First-principles data

With r2SCAN on r2SCAN+rVV10 geometries, we obtain for a surface Hf atom (bonded to 6 O, and to O of the adsorbate; 3.3 Å below the adsorbate-free surface's top heavy atom) beside intact adsorbed Si(OEt)4 on amorphous HfO2 with 6.7 OH per nm² (coverage 0.84 per nm²) (remark: one small patch, and a learned potential made the glass; a bond of the surface opens) an atoms-in-molecules (AIM) charge on Hf in the ground state of 2.65 e and a Bader charge on core-ionised Hf, counting the hole's positive charge of 2.79 e.